Calculated properties

LAK on r2SCAN geometries run on In2O3 (Ia-3) with Y on 1.56% of the In sites (4.8×10²⁰ cm⁻³), periodic array of neutral dopants, site beside 6 O, at the undoped r2SCAN lattice, site symmetry 2, no spin-orbit coupling (remark: not checked against measurements; another form is close in energy, and other methods may prefer it) finished: ratio of free-carrier concentration in the host bands to dopant concentration = 0.00
LAK on r2SCAN+rVV10 geometries run on Ge-doped 2H-WSe2 (P63/mmc) with 2.08% of Se sites substituted (6.7×10²⁰ cm⁻³), neutral dopants periodically arranged in the layered bulk, cell fixed to the undoped r2SCAN+rVV10 one, spin-orbit interaction omitted (remark: not checked against measurements; one dopant per cell can't show mixed charge states) finished: ratio of free-carrier concentration in the host bands to dopant concentration = 0.00
LAK on r2SCAN geometries run on InAs (F-43m) with Sc replacing 3.12% of the In atoms (5.6×10²⁰ cm⁻³), periodic dopant array, charge state q = 0, cell fixed to the undoped r2SCAN+rVV10 lattice, no SOC (remark: not checked against measurements) finished: ratio of free-carrier concentration in the host bands to dopant concentration = 0.00
TASK on r2SCAN geometries run on hexagonal GaN (P63mc) in which As substitutes for 1.39% of the N (dopant concentration 6.1×10²⁰ cm⁻³), without spin-orbit coupling, periodic arrangement of neutral dopant atoms, undoped bulk r2SCAN cell dimensions (remark: not checked against measurements) finished: ratio of free-carrier concentration in the host bands to dopant concentration = 0.00
LAK on r2SCAN+rVV10 geometries run on HfS2 (P-3m1) with V on 2.08% of the Hf sites (3.1×10²⁰ cm⁻³), bulk layered crystal, periodic array of neutral dopants, at the undoped r2SCAN+rVV10 lattice, no spin-orbit coupling (remark: not checked against measurements; one dopant per cell can't show mixed charge states) finished: ratio of free-carrier concentration in the host bands to dopant concentration = 0.00
r²SCAN run on hexagonal AlN (P63mc) in which C substitutes for 1.39% of the Al (dopant concentration 6.7×10²⁰ cm⁻³), neutral dopants repeated periodically, r2SCAN lattice constants of the undoped host, site symmetry m (Cs), SOC neglected (remark: not checked against measurements; another form is close in energy, and other methods may prefer it; one dopant per cell can't show mixed charge states) finished: ratio of free-carrier concentration in the host bands to dopant concentration = 0.00
LAK on r2SCAN geometries run on AlN (P63mc) with Te on 1.39% of the N sites (6.7×10²⁰ cm⁻³), periodic array of neutral dopants, at the undoped r2SCAN lattice, site symmetry m, no spin-orbit coupling (remark: not checked against measurements; one dopant per cell can't show mixed charge states) finished: ratio of free-carrier concentration in the host bands to dopant concentration = 0.00
LAK on r2SCAN geometries run on α-Ga2O3 (R-3c) doped with W on 3.12% of the Ga sites (1.3×10²¹ cm⁻³), neutral dopants repeated periodically, r2SCAN lattice constants of the undoped host, site symmetry 3, SOC neglected (remark: not checked against measurements; one dopant per cell can't show mixed charge states) finished: ratio of free-carrier concentration in the host bands to dopant concentration = 0.00
LAK on r2SCAN geometries run on F-43m phase of SiGe with O-for-Ge substitution at 6.25% of the Ge positions (doping level 1.5×10²¹ cm⁻³), ordered alloy, periodic array of neutral dopants, at the undoped r2SCAN lattice, site symmetry mm2, no spin-orbit coupling (remark: not checked against measurements; the host is distorted throughout the cell; one dopant per cell can't show mixed charge states) finished: ratio of free-carrier concentration in the host bands to dopant concentration = 0.00
r²SCAN run on heavily selenium-doped In2O3 (Ia-3) with 4.17% oxygen-site substitution (1.9×10²¹ cm⁻³), without spin-orbit coupling, periodic arrangement of neutral dopant atoms, undoped bulk r2SCAN cell dimensions (remark: not checked against measurements) finished: ratio of free-carrier concentration in the host bands to dopant concentration = 0.00
TASK on r2SCAN geometries run on GaAs (F-43m) with Zr replacing 3.12% of the Ga atoms (6.9×10²⁰ cm⁻³), without spin-orbit coupling, periodic arrangement of neutral dopant atoms, undoped bulk r2SCAN cell dimensions (remark: not checked against measurements; one dopant per cell can't show mixed charge states) finished: ratio of free-carrier concentration in the host bands to dopant concentration = 0.00
LAK on r2SCAN geometries run on 3C-SiC (F-43m) with Ti on 6.25% of the C sites (3.0×10²¹ cm⁻³), periodic array of neutral dopants, at the undoped r2SCAN lattice, site symmetry 3m, no spin-orbit coupling (remark: not checked against measurements) finished: ratio of free-carrier concentration in the host bands to dopant concentration = 0.00